| formula | symmetry | system | functional | remark | calculated largest energy gap near the Fermi level [eV] | calculated highest occupied to lowest unoccupied eigenvalue gap [eV] |
|---|---|---|---|---|---|---|
| CsCeCuS₃ | Cmcm | Rb-on-Cs substitution (Rb_Cs), 25% Rb doping | PBE0 | doubtful: differences from other cells or methods may come from unequal k-meshes, smearings or other settings | 2.637 | 2.637 |